First-principles data

PET-OMAD-S (machine-learned potential) gives B3 beryllium telluride (+3.38% [110]/[001] shear strain) a strain energy per atom of 3.777 meV per atom and a shear stress τ of 1.635 GPa. r2SCAN+D4 gives Sr2SiF8 [C2/m, monoclinic] (+2% axial strain in the [001] direction) a strain energy per atom of 1.976 meV per atom and an axial stress under uniaxial loading (tensile positive) of 2.228 GPa. GFN1-xTB (tight binding) gives GaAl3As3Sb [P3m1, trigonal] (+2.4% (0001) biaxial strain) a strain energy per atom of 10.17 meV per atom and an avg. in-plane stress (+ = tension) of 2.818 GPa. PET-MAD-S 1.6 (machine-learned potential) predicts that MgZn3S4 [P-43m, cubic] (-3% (001) biaxial strain) has a strain energy per atom of 9.259 meV per atom and an avg. in-plane stress (+ = tension) of -2.565 GPa. DFT-PBEsol predicts that K3TaSeTe3 [R3m] (+2.4% uniaxial strain along [1-100], other dimensions held) has a strain energy per atom of 1.167 meV per atom and an axial stress under uniaxial loading (tensile positive) of 0.416 GPa. DFT (LDA) predicts that LiIrSe2 [R-3m, rhombohedral] (+1.5% (11-20) biaxial strain) has a strain energy per atom of 2.534 meV per atom and an avg. in-plane stress (+ = tension) of 1.494 GPa. PET-OMat-S (machine-learned potential) predicts that V2Au [C2/m] (-2.4% uniaxial strain along [001], other dimensions held) has a strain energy per atom of 5.348 meV per atom and an axial stress under uniaxial loading (tensile positive) of -5.020 GPa. MACE-MPA-0 (machine-learned potential) gives Hf2ZrGa3 [Cmmm] (+0.75% biaxial strain in the (001) plane) a strain energy per atom of 0.955 meV per atom and an avg. in-plane stress (+ = tension) of 1.087 GPa. DFT-PBEsol predicts that MgAgCl3 [P-31m, trigonal] (+1.2% (11-20) biaxial strain) has a strain energy per atom of 0.757 meV per atom and an avg. in-plane stress (+ = tension) of 0.436 GPa. DFT-PBEsol predicts that rock-salt BaTe [Fm-3m] (+1.5% biaxial strain in the (001) plane, other dimensions held) has a strain energy per atom of 4.331 meV per atom and an avg. in-plane stress (+ = tension) of 1.182 GPa. DFT-r2SCAN gives chalcostibite copper antimony disulfide (uniaxial ε_[010] = -2.4%, ε_⊥ = 0) a strain energy per atom of 4.056 meV per atom and an axial stress under uniaxial loading (tensile positive) of -2.645 GPa. rVV10 predicts that HfZrTi2S8 [P3m1, trigonal] (-2% axial strain in the [11-20] direction) has a strain energy per atom of 3.517 meV per atom and an axial stress under uniaxial loading (tensile positive) of -2.696 GPa. MACE-MPA-0 (machine-learned potential) predicts that HfPtPdCu [I-4m2, tetragonal] ((001) in-plane biaxial strain of +2.4%, no out-of-plane cell relaxation) has a strain energy per atom of 21.09 meV per atom and an avg. in-plane stress (+ = tension) of 8.398 GPa. WC predicts that Mg3ZnO4 [Pmm2, orthorhombic] (+1.5% (001) biaxial strain) has a strain energy per atom of 2.448 meV per atom and an avg. in-plane stress (+ = tension) of 2.253 GPa. MACE-MPA-0+D3(BJ) (machine-learned potential) gives orthorhombic Sb2Se3 [Pnma] (+2% uniaxial strain along [001], other dimensions held) a strain energy per atom of 1.539 meV per atom and an axial stress under uniaxial loading (tensile positive) of 0.872 GPa. PET-OMat-S (machine-learned potential) predicts that BaNiO3 (barium nickelate) [P63mc, hexagonal] (+2% (0001) biaxial strain) has a strain energy per atom of 6.320 meV per atom and an avg. in-plane stress (+ = tension) of 3.530 GPa. DFT-PBEsol predicts that BaSiO3 [R-3m] (-1.2% biaxial strain in the (11-20) plane) has a strain energy per atom of 3.771 meV per atom and an avg. in-plane stress (+ = tension) of -4.401 GPa. CHGNet 0.3.0 (machine-learned potential) predicts that VFe3 [Pm-3m] (+1% uniaxial strain along [111]) has a strain energy per atom of 0.746 meV per atom and an axial stress under uniaxial loading (tensile positive) of 1.927 GPa. DFT-r2SCAN gives LaCu4In [F-43m] (-2% biaxial strain in the (001) plane) a strain energy per atom of 5.603 meV per atom and an avg. in-plane stress (+ = tension) of -2.701 GPa. DFT-PBEsol predicts that Pb3CdSe4 [C2/m, monoclinic] (-2.25% (010) biaxial strain) has a strain energy per atom of 8.033 meV per atom and an avg. in-plane stress (+ = tension) of -2.192 GPa. DFT-PBEsol gives GaAl2As3 [P3m1] (+2.4% biaxial strain in the (11-20) plane, other dimensions held) a strain energy per atom of 13.50 meV per atom and an avg. in-plane stress (+ = tension) of 3.768 GPa. rev-vdW-DF2 predicts that CdI2-type hafnium diselenide (+2% axial strain in the [0001] direction) has a strain energy per atom of 0.389 meV per atom and an axial stress under uniaxial loading (tensile positive) of 0.622 GPa. Hartree-Fock+SOC gives TaP (tantalum phosphide) [I41md, tetragonal] (+1.6% (001) biaxial strain) a strain energy per atom of 11.80 meV per atom and an avg. in-plane stress (+ = tension) of 7.036 GPa. DFT (LDA) gives ferroelectric orthorhombic hafnia (+3.6% [100]/[010] shear strain) a strain energy per atom of 6.371 meV per atom and a shear stress τ of 5.247 GPa. r2SCAN+D3(BJ) predicts that 15R-silicon carbide [R3m, rhombohedral] (+0.8% (11-20) biaxial strain) has a strain energy per atom of 2.368 meV per atom and an avg. in-plane stress (+ = tension) of 4.583 GPa. DFT-PBEsol gives ZnTaVO6 [P1, triclinic] (+2% (001) biaxial strain) a strain energy per atom of 2.899 meV per atom and an avg. in-plane stress (+ = tension) of 1.611 GPa. DFT-PBEsol gives delafossite silver aluminate [R-3m, rhombohedral] (-0.5% (0001) biaxial strain) a strain energy per atom of 0.790 meV per atom and an avg. in-plane stress (+ = tension) of -1.914 GPa. r2SCAN+D3(BJ) gives 2H-tin disulfide (+0.8% axial strain in the [11-20] direction) a strain energy per atom of 0.531 meV per atom and an axial stress under uniaxial loading (tensile positive) of 0.962 GPa. DFT-PBEsol gives La3CuSnSe7 [P63, hexagonal] (-2.4% (0001) biaxial strain) a strain energy per atom of 6.983 meV per atom and an avg. in-plane stress (+ = tension) of -1.594 GPa. Hartree-Fock gives Ga2Al5As2Sb5 [R3m, rhombohedral] (-1.2% axial strain in the [0001] direction) a strain energy per atom of 1.709 meV per atom and an axial stress under uniaxial loading (tensile positive) of -1.614 GPa. DFT-PBEsol predicts that B2 CoGa [Pm-3m] (+2% uniaxial strain along [001], other dimensions held) has a strain energy per atom of 3.199 meV per atom and an axial stress under uniaxial loading (tensile positive) of 4.392 GPa. DFT-r2SCAN gives Ag2HgGeS4 [I-42m] (-3% biaxial strain in the (001) plane) a strain energy per atom of 7.414 meV per atom and an avg. in-plane stress (+ = tension) of -1.762 GPa.